First-principles data

At the DFT (PBEsol) level, NiCo3GeSi3 in R3, no. 146 (+1.5% shear strain between [11-20] and [1-100]) shows a DOS within ~0.2 eV of E_F of 0.392 states/eV per atom, a strain-induced change in total energy of 0.852 meV/atom and a shearing stress (τ) of 1.642 GPa.
According to CHGNet 0.3.0+D3(BJ) (machine-learned potential), AlSc2N3 in Immm, no. 71 (+3% biaxial strain in the (001) plane, other dimensions held) (remark: without LO-TO splitting) has a highest Γ-point phonon frequency of 541 cm-1.